Within transition-state theory on rev-vdW-DF2//r²SCAN+rVV10, the reaction SiMe3Cl → SiC2H6* + CH3* + Cl* (SiMe3Cl = chlorotrimethylsilane) on bare Ru(0001) (1.01 nm² cell, gas at 10 Pa) (remark: this method missed its lab check on sticking probabilities; with estimated vibrations) is found to have a log10 of the rate constant from the adsorbed state in s⁻¹ at 250 °C of 6.3.